Computed values

Crystal  Symmetry  Case  Functional  Remark  Result
a-InGaZnO₄ obtained at a quenching rate of 3 K ps⁻¹  -  12 non-hydroxyl O atoms (those within 4 Å of the defect) at interstitial H (charge +1; as a hydroxyl; nearest metals Zn at 2.4 Å, In at 2.7 Å, Zn at 2.9 Å, Ga at 3.0 Å and Zn at 3.0 Å)  DFT (r2SCAN)  not checked against measurements; a learned potential made the glass; includes a lasting rearrangement of the glass; without the cell's charged background, about 0.2 eV higher per unit of positive charge  average initial-state O 1s core-level binding energy shift relative to the same atoms in the defect-free structure 0.04 eV
monoclinic zirconia  P2₁/c, no. 14  Be_Zr center, charge -2, atom: O with 3 Zr at 2.06 to 2.15 Å, 2.4 Å from the defect  HSE06 ΔSCF on r²SCAN geometries  such values missed their lab check  O 1s BE shift referenced to the same crystallographic site in the pristine host -1.06 eV; O 1s core-level binding energy shift relative to the average over O sites in the perfect crystal -0.81 eV
hafnium oxide  Pca2₁, no. 29  C_O–C_O center, global-minimum configuration found for each charge state  DD-r²SCAN  not checked against measurements  trap level E_t − E_v (+/2+) 3.79 eV; ∂(ε(+2/+1) − E_VBM)/∂P -8 meV/GPa; rate of change with pressure of E_C − E_T for the (+2/+1) level 19 meV/GPa
amorphous GeSe2  -  -  r²SCAN on r²SCAN+rVV10 cells  a learned potential made the glass  static dielectric constant 7.86; electronic dielectric constant 5.70
Cu(111) with 4.6×10¹⁴ F/cm² on its terrace  -  etch step *CuF + *F → CuF2(g) (the Cu is an adatom, and takes F from the terrace), simulation cell with a 0.88 nm² cross-section parallel to the surface  rev-vdW-DF2//r²SCAN+rVV10  not checked against measurements; the open-shell product is less sure  overall activation energy with desorption included, taken as the largest climb from any state to a later one 2.72 eV
the reaction Ta((CH3)3CN)(N(CH3)2)3* → Ta(N(CH3)2)3* + (CH3)3CN* on Al-terminated Al3Ta(110)  -  -  rev-vdW-DF2  -  Ta-N bond length in the transition state (breaking bond) 2.83 Å; absolute value of the transition-state imaginary frequency, frozen slab 74 cm⁻¹; net atomic Bader charges summed over the adsorbate in the transition state -2.22 e; zero-point energy correction to the forward activation energy -0.05 eV
MoOF₂ adsorbed on the Mo(111) surface  -  -  RPBE//rev-vdW-DF2  the same calculation in rev-vdW-DF2 missed its lab check  chemisorption or physisorption energy (negative if bound) -4.64 eV; ΔE_form (ref. Mo(s), HF(g), H₂O(g), H₂(g)) -3.75 eV
a-InGaO (In:Ga = 2:1)  -  O atom (neighbours In at 2.11 Å (which has 5 O), In at 2.17 Å (4 O), In at 2.18 Å (6 O), In at 2.29 Å (6 O); 3.33 Å from the defect) at an O vacancy (charge +1; the missing O was bonded to 2 In and 1 Ga; nearest metals In at 1.8 Å, In at 2.1 Å, Ga at 2.6 Å, Ga at 3.2 Å and Ga at 3.4 Å)  LAK on r²SCAN geometries  a learned potential made the glass; this form is never the stable one in HSE06  N_s↑ − N_s↓ in the atom's PAW sphere 0.004 electrons; p component of the local spin magnetization in the PAW sphere 0.042 electrons
interface model 3 of SiO₂ on Si(001)  -  Si dangling bond (backed by three Si, a model of the Pb1 centre) with added H near the interface, located in Si, interface 1 at a distance of 1.1 Å  DFT (r2SCAN)  one site in one model; shallow levels aren't counted; a lower structure may be missing  most stable charge state over the full Si bandgap 0.00 e
bare TiN(100) surface  -  surface Ti atom (bonded to 5 N, and to O of the adsorbate; 0.1 Å below the adsorbate-free surface's top heavy atom) beside intact adsorbed MeOH, areal coverage of 0.86 per square nanometer  RPBE ΔSCF on r²SCAN+rVV10 geometries  its lab check passed, but had no case like this; its calibration, in a metal, may not carry over  Ti 2p3/2 BE (vs. E_F, one-point calibration to experiment) 454.88 eV
a-In-Sn-Zn-O (In:Sn:Zn = 3:1:2) containing an H_i defect  -  -1 charge state, H–In bond lengths 1.84 Å and 2.30 Å, shortest H···O distance 2.48 Å  DFT (r2SCAN)  a learned potential made the glass; this method's wavenumbers just missed their lab check  highest harmonic vibrational frequency of H 1440 cm⁻¹; net Bader charge of H -0.47 e
an isolated pair of neutral Ag and Cs atoms  -  lowest electronic state found, positive if the Cs end is positive  scalar-relativistic r²SCAN  -  dipole moment μ at an interatomic distance of 1.4 Å 5.82 D; dipole moment μ at an interatomic distance of 1.5 Å 6.12 D; dipole moment μ at an interatomic distance of 1.6 Å 6.34 D; dipole moment μ at an interatomic distance of 1.8 Å 6.61 D; dipole moment μ at an interatomic distance of 2 Å 6.79 D; dipole moment μ at an interatomic distance of 2.2 Å 7.01 D
the reaction TiCpCl3* + H* → TiCl3* + CpH* on Si-terminated TiSi(210) (axes b < c < a)  -  -  r²SCAN+rVV10//rev-vdW-DF2  this method puts whole depositions too far uphill  reaction energy with each species adsorbed separately 0.39 eV
amorphous SiCN:H with a hydrogen content of 39 at.% (simulation cell Si₃₆N₂₂C₂₈H₅₄)  -  reaction Si-H + H2S → Si-SH + H2 of one molecule with one Si-H bond, one site selected for low TS energy, d(Si–H) = 1.5 Å, attacked Si with 2 H, 1 N and 1 C neighbors, leaving H with 1 Si  r²SCAN on r²SCAN+rVV10 geometries  barely checked against measurements; the glass is a bond-switching model; probably about 0.2 eV too low, to judge by coupled cluster on molecules  transition-state energy relative to the gas-phase molecule and pristine glass 1.64 eV; transition-state energy above the molecule's lowest state beside the bond 1.81 eV
a-GaZnO (Ga:Zn = 1:5)  -  O atom (neighbours Ga at 1.84 Å (which has 3 O), Zn at 1.98 Å (4 O), Zn at 2.01 Å (4 O), Zn at 2.26 Å (5 O); 2.86 Å from the defect) at an O vacancy (charge 0; the missing O was bonded to 2 Ga and 1 Zn; nearest metals Ga at 1.4 Å, Ga at 1.6 Å, Zn at 1.7 Å, Zn at 3.3 Å and Zn at 3.4 Å)  LAK on r²SCAN geometries  such values missed their lab check; a learned potential made the glass  ¹⁷O quadrupole coupling C_Q (eQV_zz/h) 3.26 MHz; η (EFG) 0.20
intermetallic Li₂Ca  Fd3̄m, no. 227  relaxed using the r2SCAN functional  DFT (PBEsol)  -  ρ₀λ product (constant mean free path approximation) 11.2 ×10⁻¹⁶ Ω m²
2L α-In₂Se₃ (tetrahedral sides inward, AcBbA/BcCaB → AcBbA/CaAbC sliding)  -  under 0.5 GPa of vertical compressive stress, atomic planes lettered upward, capitals mark anions  DFT (LDA)  not checked against measurements; a layer's own planes slip at some shifts, so it may keep its form only by symmetry  shear domain wall energy (Frenkel-Kontorova model) 0.745 eV/nm; Frenkel-Kontorova tensile soliton energy 1.387 eV/nm; Frenkel–Kontorova width of a tensile-type domain wall 5.38 nm
Si-doped monoclinic ZrO₂ (P21/c) with 6.25% of cation sites substituted  -  epitaxially strained to the (001) plane of the polar phase at -2% biaxial strain, in its own lowest-energy orientation, single Zr₃₀Si₂O₆₄ SQS  r²SCAN+rVV10  not checked against measurements; the monoclinic phase is strongly distorted  relative energy (polar Pca2_1 film = 0) -26.1 meV per formula unit
α-quartz SiO2  P3221  Cr on Si's site, charge -2, spin 2, about C2 symmetry, nucleus: Si with 4 O at 1.56 to 1.65 Å, 3.11 Å from the atom with the most spin, mean of 2 alike  DD-PBE0 on HSE06 geometries  the isotropic part lacks core polarization  A_iso(²⁹Si) -0.52 MHz; anisotropic ²⁹Si hyperfine constant b (A∥ = a + 2b) -0.54 MHz
bare RuAl(110) surface  -  surface Ru atom (bonded to 6 Al and 4 Ru, and to C of the adsorbate; 0.1 Å above the adsorbate-free surface's top heavy atom; one of 2 alike) beside intact adsorbed CF, areal coverage of 1.00 per square nanometer  PBEsol ΔSCF on r²SCAN+rVV10 geometries  its lab check passed, but had no case like this; its calibration, in a metal, may not carry over; at best metastable, as a reacted form is lower  Ru 3d5/2 BE (vs. E_F, one-point calibration to experiment) 279.09 eV
In2O3 (Ia-3) with Ge on 6.25% of the In sites (1.9×10²¹ cm⁻³)  -  periodic array of neutral dopants, site beside 6 O, at the undoped r2SCAN lattice, site symmetry -3, no spin-orbit coupling  LAK on r²SCAN geometries  not checked against measurements; another form is close in energy, and other methods may prefer it  Fermi energy measured from the bottom of the conduction band for rigid filling of the undoped host bands with as many electrons 1.654 eV; rigid-band density of states at the Fermi level of the undoped host at the same electron concentration 2.4e+21 per eV per cm³
clean C54-TiSi₂(001) surface  -  reaction Hf(NMe2)4 → C8H23HfN4* + H* (by C-H scission; Hf(NMe2)4 = tetrakis(dimethylamido)hafnium) at a full inhibitor layer of acetylacetone (enol) (bound by Hacac → C5H7O2* + H*; 2.6 per nm²), cell footprint 1.57 nm²  r²SCAN+rVV10  not checked against measurements; the slab has a lower form  ΔE_TS (vs. separated reactants) 1.14 eV; surface reaction barrier starting from the adsorbed state 1.75 eV; increase in TS energy caused by the inhibitor, relative to the uninhibited surface, each at its best site 3.59 eV
the gas-phase dissociative ionization e⁻ + SiH3Br → SiH2Br + H⁺ + 2 e⁻  -  -  B2GP-PLYP-D3(BJ)//ωB97X-D3(BJ)  not checked against measurements  0 K thermochemical limit for the reaction 17.35 eV
polar orthorhombic (Pca21) HfO2 with Mg on 3.12% of the cation sites and compensating vacancies on 1.56% of the O sites  -  (001) film at -3% biaxial strain, one quasi-random Hf31MgO63 cell, uniform polarization reversal through the tetragonal structure  r²SCAN+rVV10  -  average volume per cation in the transition-state structure 31.66 Å³; computed band-gap energy (at the transition state) 4.69 eV